Computed values

According to r2SCAN+rVV10, one triplet O2 molecule in hydrogenated amorphous silicon carbide (SiC:H) with 42% H (modelled as Si40C44H60) (at one cell's bottleneck, in a ring of 9 Si and 9 C atoms, centred 1.66 Å from the nearest atom of the undisturbed glass, closest contact O to H 1.87 Å) (remark: the glass is a bond-switching model; the search can miss sites where the gas takes an electron or reacts) has a length of the hop over the barrier of 8.4 Å, a largest net move of an atom of the glass in the hop over the barrier of 0.2 Å, a barrier of that single hop from its shallower side (at coarser settings) of 1.48 eV and a barrier of that single hop from its deeper side (at coarser settings) of 1.64 eV.

At the r2SCAN+rVV10 level, one H2O molecule in Si$_{40}$O$_{70}$ model of amorphous SiOₓ with x = 1.75 (at the bottleneck of one simulation cell, within a ring of 7 Si and 6 O, centered 1.98 Å from the nearest atom of the unperturbed glass, shortest contact H···O 1.80 Å) (remark: the glass is a bond-switching model) shows a length of the hop over the barrier of 2.8 Å, a largest net move of an atom of the glass in the hop over the barrier of 0.5 Å, a barrier of that single hop from its shallower side (at coarser settings) of 0.16 eV and a barrier of that single hop from its deeper side (at coarser settings) of 0.46 eV.

At the r2SCAN+rVV10 level, one Kr atom in OH-containing amorphous SiO$_2$ (OH/Si molar ratio 1/6, cell composition Si$_{36}$O$_{75}$H$_6$) (at the bottleneck of one simulation cell, within a ring of 7 Si and 7 O, centered 2.16 Å from the nearest atom of the unperturbed glass, shortest contact Kr···O 2.75 Å) (remark: the glass is a bond-switching model) shows a length of the hop over the barrier of 4.5 Å, a largest net move of an atom of the glass in the hop over the barrier of 0.6 Å, a barrier of that single hop from its shallower side (at coarser settings) of 0.36 eV and a barrier of that single hop from its deeper side (at coarser settings) of 1.56 eV.

At the r2SCAN+rVV10 level, one Kr atom in a-SiCN:H (39 at.% H, Si$_{36}$N$_{22}$C$_{28}$H$_{54}$) (in the limiting constriction of one cell, whose centre lies 1.69 Å from the nearest atom of the undistorted network, shortest contact 2.72 Å for Kr···H) (remark: the glass is a bond-switching model) shows a length of the hop over the barrier of 7.9 Å, a largest net move of an atom of the glass in the hop over the barrier of 0.1 Å, a barrier of that single hop from its shallower side (at coarser settings) of 0.59 eV and a barrier of that single hop from its deeper side (at coarser settings) of 0.60 eV.

According to r2SCAN+rVV10, one triplet O2 molecule in low-density a-SiO$_2$ (at the bottleneck of one simulation cell, centered 3.15 Å from the nearest atom of the unperturbed glass, shortest guest–host contact O···O 3.12 Å) (remark: the glass is a bond-switching model; the search can miss sites where the gas takes an electron or reacts; the top is approximate, as no saddle converged) has a length of the hop over the barrier of 2.6 Å, a largest net move of an atom of the glass in the hop over the barrier of 0.1 Å, a barrier of that single hop from its shallower side (at coarser settings) of 0.03 eV and a barrier of that single hop from its deeper side (at coarser settings) of 0.04 eV.

According to r2SCAN+rVV10, one CO molecule in Si$_{30}$C$_{10}$O$_{55}$H$_{30}$ model of organosilicate glass (SiCOH) with a methyl-to-silicon ratio of 1:3 (bottleneck aperture in one simulation box, ringed by 11 Si and 11 O atoms, centered 1.73 Å from the closest atom of the empty glass, 2.29 Å O-to-H closest contact) (remark: the glass is a bond-switching model) has a length of the hop over the barrier of 7.9 Å, a largest net move of an atom of the glass in the hop over the barrier of 0.4 Å, a barrier of that single hop from its shallower side (at coarser settings) of 0.60 eV and a barrier of that single hop from its deeper side (at coarser settings) of 0.78 eV.

At the r2SCAN+rVV10 level, one He atom in HfO$_2$ glass (at the bottleneck of one simulation cell, within a ring of 4 Hf and 4 O, centered 1.89 Å from the nearest atom of the unperturbed glass, shortest contact He···O 2.09 Å) (remark: a learned potential made the glass; the top is approximate, as no saddle converged) shows a length of the hop over the barrier of 5.4 Å, a largest net move of an atom of the glass in the hop over the barrier of 0.3 Å, a barrier of that single hop from its shallower side (at coarser settings) of 0.82 eV and a barrier of that single hop from its deeper side (at coarser settings) of 0.83 eV.

At the r2SCAN+rVV10 level, one H2 molecule in amorphous sp²-bonded BN (at one cell's bottleneck, in a ring of 7 B and 7 N atoms, centred 2 Å from the nearest atom of the undisturbed glass, closest contact H to N 1.93 Å) (remark: the glass is a bond-switching model; for the intact gas, which may also react with the glass) shows a length of the hop over the barrier of 5.5 Å, a largest net move of an atom of the glass in the hop over the barrier of 0.1 Å, a barrier of that single hop from its shallower side (at coarser settings) of 0.89 eV and a barrier of that single hop from its deeper side (at coarser settings) of 1.65 eV.

At the r2SCAN+rVV10 level, one NO molecule in a-SiOC (9 at.% C, H-free, Si$_{42}$C$_{10}$O$_{64}$ supercell) (at the bottleneck of one simulation cell, within a ring of 9 Si and 9 O, centered 2.42 Å from the nearest atom of the unperturbed glass, shortest contact N···O 2.52 Å) (remark: the glass is a bond-switching model; the search can miss sites where the gas takes an electron or reacts) shows a length of the hop over the barrier of 3.0 Å, a largest net move of an atom of the glass in the hop over the barrier of 0.1 Å, a barrier of that single hop from its shallower side (at coarser settings) of 0.13 eV and a barrier of that single hop from its deeper side (at coarser settings) of 0.27 eV.

According to r2SCAN+rVV10, one He atom in GeS$_2$ glass (in the limiting constriction of one cell, whose centre lies 2.25 Å from the nearest atom of the undistorted network, shortest contact 2.66 Å for He···S) (remark: a learned potential made the glass) has a length of the hop over the barrier of 5.3 Å, a largest net move of an atom of the glass in the hop over the barrier of 0.3 Å, a barrier of that single hop from its shallower side (at coarser settings) of 0.10 eV and a barrier of that single hop from its deeper side (at coarser settings) of 0.36 eV.

At the r2SCAN+rVV10 level, one He atom in a-SiCN:H (21 at.% H, Si$_{46}$N$_{32}$C$_{26}$H$_{28}$) (at the limiting constriction of one cell, ringed by 8 Si, 4 C and 4 N atoms, centre 1.65 Å from the nearest atom of the unperturbed matrix, nearest contact He–H at 1.86 Å) (remark: the glass is a bond-switching model) shows a length of the hop over the barrier of 6.2 Å, a largest net move of an atom of the glass in the hop over the barrier of 0.1 Å, a barrier of that single hop from its shallower side (at coarser settings) of 0.22 eV and a barrier of that single hop from its deeper side (at coarser settings) of 0.53 eV.

At the r2SCAN+rVV10 level, one H2 molecule in SiBCN (amorphous, 8 at% H, model formula Si$_{28}$B$_{24}$N$_{54}$C$_8$H$_{10}$) (site: one cell's bottleneck, ring: 8 Si, 3 B, 11 N, center to nearest atom of undisturbed glass: 1.91 Å, shortest contact: H–H 1.86 Å) (remark: the glass is a bond-switching model; for the intact gas, which may also react with the glass) shows a length of the hop over the barrier of 5.1 Å, a largest net move of an atom of the glass in the hop over the barrier of 0.1 Å, a barrier of that single hop from its shallower side (at coarser settings) of 0.45 eV and a barrier of that single hop from its deeper side (at coarser settings) of 0.48 eV.

At the r2SCAN+rVV10 level, one NO molecule in Si$_4$O$_5$N$_2$ glass (at one cell's bottleneck, in a ring of 7 Si, 4 N and 3 O atoms, centred 1.99 Å from the nearest atom of the undisturbed glass, closest contact N to N 2.38 Å) (remark: a learned potential made the glass; the search can miss sites where the gas takes an electron or reacts) shows a length of the hop over the barrier of 2.6 Å, a largest net move of an atom of the glass in the hop over the barrier of 0.6 Å, a barrier of that single hop from its shallower side (at coarser settings) of 0.11 eV and a barrier of that single hop from its deeper side (at coarser settings) of 0.93 eV.

At the r2SCAN+rVV10 level, one Ar atom in HfSiO$_4$ glass (at the migration bottleneck of one glass model, inside a ring with 3 Hf, 4 Si and 7 O members, centred 1.96 Å from the nearest atom before gas insertion, tightest contact 2.47 Å from guest Ar to host O) (remark: a learned potential made the glass; bonds of the glass change) shows a length of the hop over the barrier of 3.3 Å, a largest net move of an atom of the glass in the hop over the barrier of 1.0 Å, a barrier of that single hop from its shallower side (at coarser settings) of 0.37 eV and a barrier of that single hop from its deeper side (at coarser settings) of 1.02 eV.

According to r2SCAN+rVV10, one H2 molecule in BPSG oxide with atomic ratios B/Si = 3/14 and P/Si = 2/14 (simulation cell Si$_{28}$B$_6$P$_4$O$_{75}$) (migration bottleneck in a single cell, within a ring of 5 Si, 1 B, 1 P and 7 O, nearest atom of the unperturbed glass 2.27 Å from the center, H–O the shortest contact at 2.39 Å) (remark: the glass is a bond-switching model; one of the path's saddles is unconfirmed, so the barrier may be too low) has a length of the hop over the barrier of 6.1 Å, a largest net move of an atom of the glass in the hop over the barrier of 0.0 Å, a barrier of that single hop from its shallower side (at coarser settings) of 0.28 eV and a barrier of that single hop from its deeper side (at coarser settings) of 0.29 eV.

At the r2SCAN+rVV10 level, one HCl molecule in porous organosilica glass (SiCOH) with Me/Si = 2/3 (simulation cell: Si$_{27}$C$_{18}$O$_{45}$H$_{54}$) (at the bottleneck of one simulation cell, centered 3.03 Å from the nearest atom of the unperturbed glass, shortest guest–host contact H···H 2.36 Å) (remark: the glass is a bond-switching model; the gas only turns or shifts at the saddle; the top is approximate, as no saddle converged) shows a length of the hop over the barrier of 0.4 Å, a largest net move of an atom of the glass in the hop over the barrier of 0.2 Å, a barrier of that single hop from its shallower side (at coarser settings) of 0.09 eV and a barrier of that single hop from its deeper side (at coarser settings) of 0.10 eV.

At the r2SCAN+rVV10 level, one Kr atom in amorphous SiOCN with 11% H (modelled as Si40O40N18C10H14) (at one cell's bottleneck, in a ring of 7 Si, 2 N and 5 O atoms, centred 1.83 Å from the nearest atom of the undisturbed glass, closest contact Kr to O 2.57 Å) (remark: the glass is a bond-switching model) shows a length of the hop over the barrier of 8.2 Å, a largest net move of an atom of the glass in the hop over the barrier of 0.1 Å, a barrier of that single hop from its shallower side (at coarser settings) of 3.80 eV and a barrier of that single hop from its deeper side (at coarser settings) of 3.80 eV.

According to r2SCAN+rVV10, one Kr atom in Si$_{32}$P$_4$O$_{74}$ supercell representing PSG with Si/P = 8 (at the migration bottleneck of one glass model, inside a ring with 7 Si, 2 P and 9 O members, centred 1.93 Å from the nearest atom before gas insertion, tightest contact 2.66 Å from guest Kr to host O) (remark: the glass is a bond-switching model) has a length of the hop over the barrier of 4.1 Å, a largest net move of an atom of the glass in the hop over the barrier of 0.8 Å, a barrier of that single hop from its shallower side (at coarser settings) of 0.23 eV and a barrier of that single hop from its deeper side (at coarser settings) of 1.40 eV.

At the r2SCAN+rVV10 level, one He atom in low-k organosilicate glass (SiCOH) with a 1:1 CH3:Si ratio (Si$_{22}$C$_{22}$O$_{33}$H$_{66}$ supercell) (in the limiting constriction of one cell, whose centre lies 1.49 Å from the nearest atom of the undistorted network, shortest contact 2.26 Å for He···H) (remark: the glass is a bond-switching model) shows a length of the hop over the barrier of 4.7 Å, a largest net move of an atom of the glass in the hop over the barrier of 1.7 Å, a barrier of that single hop from its shallower side (at coarser settings) of 0.09 eV and a barrier of that single hop from its deeper side (at coarser settings) of 0.21 eV.

According to r2SCAN+rVV10, one N2 molecule in hydrogenated amorphous silicon, with 10% H (modelled as H12Si108) (at one cell's bottleneck, in a ring of 11 Si atoms, centred 1.91 Å from the nearest atom of the undisturbed glass, closest contact N to H 2.22 Å) (remark: a learned potential made the glass; bonds of the glass change; for the intact gas, which may also react with the glass; the gas is partly an ion, which semilocal DFT favours) has a length of the hop over the barrier of 7.1 Å, a largest net move of an atom of the glass in the hop over the barrier of 1.9 Å, a barrier of that single hop from its shallower side (at coarser settings) of 0.90 eV and a barrier of that single hop from its deeper side (at coarser settings) of 4.01 eV.

At the r2SCAN+rVV10 level, one Ar atom in amorphous TiO2 (at one cell's bottleneck, in a ring of 5 Ti and 5 O atoms, centred 1.46 Å from the nearest atom of the undisturbed glass, closest contact Ar to O 2.40 Å) (remark: a learned potential made the glass; bonds of the glass change; a lower path may be missing) shows a length of the hop over the barrier of 3.8 Å, a largest net move of an atom of the glass in the hop over the barrier of 2.0 Å, a barrier of that single hop from its shallower side (at coarser settings) of 1.80 eV and a barrier of that single hop from its deeper side (at coarser settings) of 2.62 eV.

According to r2SCAN+rVV10, one H2O molecule in amorphous Al2SiO5 (at one cell's bottleneck, in a ring of 3 Al, 4 Si and 7 O atoms, centred 1.45 Å from the nearest atom of the undisturbed glass, closest contact H to O 1.71 Å) (remark: a learned potential made the glass; for the intact gas, which may also react with the glass) has a length of the hop over the barrier of 3.7 Å, a largest net move of an atom of the glass in the hop over the barrier of 0.4 Å, a barrier of that single hop from its shallower side (at coarser settings) of 0.96 eV and a barrier of that single hop from its deeper side (at coarser settings) of 1.38 eV.

According to r2SCAN+rVV10, one Kr atom in amorphous fluorinated silicon oxide (SiOF) with 7 at.% fluorine (simulation cell Si$_{36}$F$_8$O$_{68}$) (at the bottleneck of one simulation cell, within a ring of 11 Si and 11 O, centered 2.11 Å from the nearest atom of the unperturbed glass, shortest contact Kr···O 2.88 Å) (remark: the glass is a bond-switching model) has a length of the hop over the barrier of 8.8 Å, a largest net move of an atom of the glass in the hop over the barrier of 0.8 Å, a barrier of that single hop from its shallower side (at coarser settings) of 1.05 eV and a barrier of that single hop from its deeper side (at coarser settings) of 1.23 eV.

According to r2SCAN+rVV10, one He atom in amorphous Si3N4 (at one cell's bottleneck, in a ring of 4 Si and 4 N atoms, centred 1.39 Å from the nearest atom of the undisturbed glass, closest contact He to N 2.04 Å) (remark: a learned potential made the glass) has a length of the hop over the barrier of 3.9 Å, a largest net move of an atom of the glass in the hop over the barrier of 0.2 Å, a barrier of that single hop from its shallower side (at coarser settings) of 0.35 eV and a barrier of that single hop from its deeper side (at coarser settings) of 2.11 eV.